DD-PBE0 on HSE06 geometries gives a nearest-neighbor Sn_{Si}–Pt_{Si} pair in diamond cubic elemental silicon in Fd-3m (charge +1, spin 1/2, about Cs symmetry, nucleus: Si with 4 Si at 2.35 to 2.36 Å, 3.77 Å from the atom with the most spin) (remark: the isotropic part lacks core polarization) an A_iso(²⁹Si) of -9.08 MHz and an anisotropic ²⁹Si hyperfine constant b (A∥ = a + 2b) of -2.74 MHz.

DFT (r2SCAN) predicts that (Zn, Hf)-codoped w-AlN with Zn on 16.7% and Hf on 16.7% of cation sites ((0001) film at +3% biaxial strain, one quasi-random Al32Zn8Hf8N48 cell, uniform polarization reversal through the layered hexagonal structure) (remark: the same calculation in r2SCAN+rVV10 missed its lab check; real films switch at far lower fields) has an intrinsic coercive field from max. dE/dP along the path, forward switching of 16.9 MV/cm and an intrinsic switching field from the maximum slope of the energy path, backward of 16.3 MV/cm.

r²SCAN+rVV10 gives the reaction Zn-O + CH3OH → Zn-OCH3 + H-O of one molecule with one Zn-O bond in InGaZnO4 (amorphous) (at one 1.97 Å bond picked for a low transition state, with the attacked Zn bonded to 4 O, and the leaving O to 2 Zn and 2 In at angles of 84°, 113° and 166° to the bond, at the transition state) (remark: a learned potential made the glass; other bonds change too; the highest of 2 saddles; a higher saddle may lie on the way) a net charge on the attacked Zn by Bader partitioning of 1.31 e, a Bader charge of the leaving oxygen of -1.30 e, a Bader effective charge of the O atom originating from the molecule of -1.24 e and a q_Bader(transferred H) of 0.66 e.

hybrid DFT (HSE06) predicts that a nearest-neighbor V_{N}–Sc_{Al} pair in wurtzite aluminium nitride in P6_3mc (charge -1, spin 1, about Cs symmetry, nucleus: N with 4 Al at 1.90 to 1.93 Å, 2.95 Å from the atom with the most spin) has a ¹⁴N isotropic hyperfine coupling constant of 12.3 MHz, a dipolar hyperfine coupling T of ¹⁴N (A∥ = A_iso + 2T) of 1.09 MHz, a ¹⁴N quadrupole coupling constant e²qQ/h of 0.33 MHz, a η_EFG of 0.01, a Voronoi atomic spin population ρ of 0.058 electrons and a s-projected spin magnetization within the atom's PAW sphere of 0.008 electrons.

DFT (r2SCAN) predicts that AlN in the P63mc structure containing 6.7×10²⁰ tellurium impurities per cubic centimeter on 1.39% of the nitrogen lattice positions (periodic array of neutral dopants, at the undoped r2SCAN lattice, site symmetry m, no spin-orbit coupling) (remark: not checked against measurements; the valence band edge is ill-defined) has a doping-induced shift of the lowest level of the split valence band edge (minority spin) of -0.106 eV, a minority-spin spectral weight of the lowest VBM sublevel of 78 %, a ΔE on doping, 2nd-lowest split VBM level (minority spin) of 0.524 eV and a spectral weight of the 2nd-lowest sublevel of the split VB edge for minority spin of 17 %.

r²SCAN+rVV10 predicts that the reaction Zr-O + CH3OH → Zr-OCH3 + H-O of one molecule with one Zr-O bond in ZrO2 (amorphous) (at one 2.18 Å bond picked for a low product, with the attacked Zr bonded to 6 O, and the leaving O to 4 Zr at angles of 100°, 103° and 106° to the bond) (remark: a learned potential made the glass; other bonds change too; the attacked bond doesn't fully break) has a zero-point energy correction to the transition-state energy relative to the free gas and the empty glass of -0.01 eV and a zero-point vibrational energy correction to the reaction energy (isolated molecule and bare glass as reactants) of 0.09 eV.

rev-vdW-DF2 predicts that the reaction SiH4* → SiH3* + H* on Si-terminated tetragonal MoSi2(112) precovered with 3.6 (Cp) per nm² (1.65 nm² cell) (remark: this method missed its lab check on clean surfaces' barriers; the barrier may be too high, as the path starts above the reactants' lowest state; the layer rearranges into a higher form than its reference, and a lower one may exist; the search may have missed a lower arrangement of the layer) has an Ea from the adsorbed reactant of 1.06 eV and a TS energy vs. gas-phase reactant of 0.85 eV.

PBEsol on HSE06 geometries predicts that a nearest-neighbor Na_{i}–B_{Si} pair in quartz (silicon(IV) oxide) in P3_221 (charge -1, spin 1/2, about C1 symmetry, nucleus: Si with 4 O at 1.66 to 1.75 Å, with the most spin) (remark: this charge is never the stable one) has a Voronoi atomic spin population ρ of 0.448 electrons.

DFT (r2SCAN) gives a nearest-neighbor Cl_{S}–C_{S} pair in molybdenite (moly disulfide) in P6_3/mmc (2H polytype, at the measured lattice, charge -1, atom: C with 3 Mo at 1.99 to 2.00 Å, part of the defect) a ground-state Bader charge of C of -0.99 e.

LAK on r²SCAN geometries gives an O atom (bonded to 2 Ga and 2 Zn at 1.88 to 2.08 Å) in gallium zinc oxide (amorphous, 5 Ga per 1 Zn) (defect-free, quenched sample 8) (remark: such values missed their lab check; a learned potential made the glass) a ¹⁷O quadrupolar coupling constant C_Q of -2.92 MHz.

hybrid DFT (HSE06) predicts that B on Si's site next to a vacancy of Si in zinc-blende SiGe in F-43m (an ordered alloy, net spin 2 μB at charge -1 and 1 μB at charge -2) (remark: the spin is unsure; the pair isn't bound at some charges; from an extrapolated curve; such barriers missed their lab check, and real ones can be far lower) has a classical hole trapping barrier from configuration-coordinate potential energy curves, defect charge -2 before capture of 0.47 eV.

harmonic transition-state theory on r²SCAN+rVV10//rev-vdW-DF2 gives the surface reaction Mo(C6H6)2(ads) → Mo(C6H6)(ads) + C6H6(ads) on NH-covered Mo(321) (10.8 NH per nm²) (1.67 nm² cell) (remark: the same calculation in rev-vdW-DF2 missed its lab check on clean surfaces' barriers; an adsorbed state may be short-lived; it may split as it lands; a lower path may have been missed; may be too fast, as any rise to the separated fragments isn't counted) a base-10 logarithm of the forward reaction rate constant in s⁻¹ at 200 °C of 0.4, a base-10 logarithm of the forward reaction rate constant in s⁻¹ at 300 °C of 2.4 and a base-10 logarithm of the forward reaction rate constant in s⁻¹ at 400 °C of 3.8.